Calculations on an extra Cu atom in borophosphosilicate glass with 3 B and 2 P per 14 Si (mean over cells' lowest sites) with DD-PBE0 on r2SCAN geometries (remark: not checked against measurements; the glass is a bond-switching model) yield a charge-state transition level (2+/+) referenced to the VBM of 3.29 eV and a charge-state transition level (+/−) referenced to the VBM of 6.77 eV.
With transition-state theory on rev-vdW-DF2//r2SCAN+rVV10 (no better than guessing on published processes), we obtain for the initial uptake of bis(ethylcyclopentadienyl)ruthenium after the inhibitor pyridine (100 Pa; a full layer wherever it stays) on bare Mo(110) versus methylated amorphous SiO2 (a model of SiOCH), with 2.8 Si-CH3 and 1.4 OH per nm² (precursor at 10 Pa) (remark: this method missed its lab check on sticking probabilities; first steps on ideal surfaces, not a film's selectivity; one patch of a glass that a learned potential made; the slab may have a lower form; this approach missed its lab check on selectivity; uptake on Mo(110) may be too high; uptake on SiOCH may be too high) a log10 of the relative uptake rate on Mo(110) versus SiOCH at 250 °C of 2.1 and a log10 of the relative uptake rate on Mo(110) versus SiOCH at 350 °C of 1.0.
Calculations on NbCl5 on H-terminated Si0.5Ge0.5(100)-(2×1), with one H per dimer atom (coverage 0.82 per nm², intact) with ωB97M-V//r2SCAN+rVV10 (remark: not checked against measurements; one random arrangement of the alloy) yield a ΔE_ads (negative means binding) of -0.86 eV.
Calculations on an N atom (in C3H9HfNO; bonded to 2 C and Hf) of the adsorbed product of the step (O)2Hf(NEtMe)2* + H2O → (O)2Hf(NEtMe)(OH)* + HNEtMe (earlier: Hf(NEtMe)4 binds at O-H and loses NEtMe as HNEtMe, then the grafted group loses NEtMe as HNEtMe to another O-H) on amorphous SiO2 surface with OH at an areal density of 4.1 nm⁻² (coverage 0.69 per nm²) with r2SCAN ΔSCF on r2SCAN+rVV10 geometries (remark: its lab check passed, but had no case like this; one small patch, and a learned potential made the glass; the surface is metastable, as it has a lower form; the product may have lower forms) yield a binding energy Eb of the nitrogen 1s level with respect to the vacuum level of the surface without adsorbates (calibrated to one measured line) of 403.38 eV.